Simulation summary

rhombohedral PtS2 in R-3m, no. 166, (0001) in-plane biaxial strain of -3.6%
functional: rev-vdW-DF2
strain normal to the (0001) plane: 6.086 %

trigonal YScInN3 in P3m1, no. 156, (0001) in-plane biaxial strain of -1%
functional: r²SCAN
strain normal to the (0001) plane: 0.524 %

InS in R-3m, -2% biaxial strain in the (0001) plane
functional: r2SCAN+D3(BJ)
strain normal to the (0001) plane: 1.401 %

Sn2GeSi2 in R-3m, +1.6% biaxial strain in the (0001) plane
functional: r²SCAN
strain normal to the (0001) plane: -0.677 %

HfZrSe2Te2 in P-3m1, -0.5% biaxial strain in the (0001) plane
functional: r2SCAN+D3(BJ)
strain normal to the (0001) plane: 0.223 %

trigonal In2GaAsSb2 in P3m1, no. 156, (0001) in-plane biaxial strain of +0.75%
functional: r²SCAN
strain normal to the (0001) plane: -0.399 %

CuPt-ordered In0.5Al0.5P in R3m, no. 160, (0001) in-plane biaxial strain of -1%
functional: r²SCAN
strain normal to the (0001) plane: 0.546 %

rhombohedral ordered InSe0.75S0.25 in R3m, no. 160, (0001) in-plane biaxial strain of -1%
functional: r2SCAN+D3(BJ)
strain normal to the (0001) plane: 0.737 %

Bi2ScAlO6 in R3, +1.5% biaxial strain in the (0001) plane
functional: r²SCAN
strain normal to the (0001) plane: -0.495 %

rhombohedral CaAgSeCl in R-3m, no. 166, (0001) in-plane biaxial strain of +1.5%
functional: HSE06+D3
strain normal to the (0001) plane: -2.477 %

Ti2AlN MAX phase, (0001) in-plane biaxial strain of +1%
functional: r²SCAN
strain normal to the (0001) plane: -0.584 %

rhombohedral Ge4C in R3m, no. 160, (0001) in-plane biaxial strain of +1%
functional: r²SCAN
strain normal to the (0001) plane: -0.338 %